First-principles data

RPBE gives rock-salt RbCl in Fm-3m an average high-frequency dielectric constant of 2.143, a direction-averaged n(0) of 1.464 and a Δn (ne − no) of 0.000. Experimentally, RbCl (Fm-3m) has an electronic permittivity of 2.18 (square of refractive index) and a refractive index of 1.493 (cubic, at 589 nm, 298 K). DFT (PBE) predicts that Ni9Ca5As7 in P-6 has a largest local spin magnetic moment μ_spin of 0.000 μ_B. MACE-MPA-0 (machine-learned potential) predicts that cubic ReO3 (ε_[001] = +2%, uniaxial) has a strain energy per atom of 9.298 meV per atom and an applied uniaxial stress (σ > 0 for tension) of 10.63 GPa. r2SCAN meta-GGA gives AlGa2Sb3 in Pm (ε_[001] = +1%, uniaxial) a strain energy per atom of 0.881 meV per atom and an applied uniaxial stress (σ > 0 for tension) of 0.987 GPa. PET-OMat-S (machine-learned potential) predicts that CrCo2Si Heusler alloy has a formation enthalpy of -0.30 eV atom⁻¹. SevenNet-l3i5+D3(BJ) (machine-learned potential) gives ZnAl2SnO6 in P-3m1 (+2% biaxial strain in the (0001) plane) (remark: without LO-TO splitting) a top zone-centre optical mode of 861 1/cm. PBE+D3(BJ) gives MgLiN in Pnma (remark: doubtful) a lowest optical phonon frequency at Γ (imaginary shown as negative) of 157.2 1/cm. PBE+D3(BJ) gives ordered Mg0.5Cd0.25Zn0.25O in C2 (remark: doubtful: it includes the strain energy of another functional's geometry) a formation enthalpy of -1.92 eV atom⁻¹. DFT (PBEsol) predicts that γ-AlTi in P4/mmm ((100) in-plane biaxial strain of -1.2%) has a volume per atom of 15.5 Å3/atom. DFT (PBEsol) gives Al2Ru in Fddd a lowest optical phonon frequency at Γ (imaginary shown as negative) of 131.7 1/cm. PBE0@PBE predicts that SnMgO2 in P4mm has a theoretical min. direct gap of 3.445 eV. RPBE gives ordered Ta0.5Nb0.5C in P-6 (at a pressure of 10 GPa) a theoretical E_gap of 0.00 eV. DFT (PBE) gives FeSi in Fm-3m (remark: not the ground state) a DOS within ~0.2 eV of EF of 1.455 states/eV per atom, a ⟨vF⟩ of 2.586 10⁵ m/s, a DOS spin polarization near EF of -61.61 %, a largest local spin magnetic moment μ_spin of 1.412 μ_B and a relative energy vs. the P213 polymorph of 772.6 meV per atom. PBE+D3 predicts that wurtzite InN in P63mc has a bulk modulus K of 129 GPa. As measured, InN (P63mc) has a bulk modulus of 139 GPa (wurtzite, from measured elastic constants). rev-vdW-DF2 predicts that AlBN2 in P-62m (at 4 GPa) has a theoretical E_gap of 2.00 eV. r2SCAN meta-GGA predicts that B1 YAs (remark: without LO-TO splitting) has a top zone-centre optical mode of 177 1/cm.